(0 1 0)-oriented NaMoO₃F surface [P2₁/m], 3.7 Å thick layer
functional: DFT (r2SCAN)
mean distance to the nearest neighbour: 1.866 Å
distance between the film's outermost nuclei: 5.285 Å
shortest distance between two atoms: 1.689 Å

Ag₂Cu₃In [P3m1], Mg replacing Ag (site 3 of 4), substitution level 1/16
functional: hybrid DFT (HSE06)
remark: doubtful: it includes the strain energy of another functional's geometry
substitution energy: -0.6 eV

(1 0 0)-oriented LaBiO₃ surface [Pnma], 9.7 Å thick layer
functional: BEEF-vdW
calculated smallest direct gap: 2.402 eV

LiO₂ (lithium superoxide) [Pbca], (0 0 1) facet, 3.7 Å thick layer
functional: hybrid DFT (HSE06)
calculated smallest direct gap: 2.479 eV

Al (aluminum) [I4/mmm], substitutional Ru, 1.56% Ru doping
functional: r2SCAN+SOC
density of states within about 0.4 eV of the Fermi level: 0.347 states/eV per atom

Ti4SnPN2 [P-6m2]
functional: rev-vdW-DF2
density of states within about 0.2 eV of the Fermi level: 0.549 states/eV per atom

Ni₆BSi₂ [P31m], Ga replacing Si, substitution level 1/6
functional: DFT (PBEsol)
substitution energy: 0.8 eV

indium monotelluride-II, W replacing In, substitution level 1/16
functional: PET-MAD-S 1.6 (machine-learned potential)
substitution energy: 2.5 eV